Ge₃As₂O₉ (P6₃/m) by r²SCAN => net magnetic moment μ 0.00 μB/atom
Ti₅Si₃N (P6₃/mcm) by r²SCAN => net magnetic moment μ 0.00 μB/atom
ZrPd2P2 (P-3m1) by r²SCAN => net magnetic moment μ 0.00 μB/atom
Ti₄VGe₃ (I4/mcm) by r²SCAN => net magnetic moment μ 0.00 μB/atom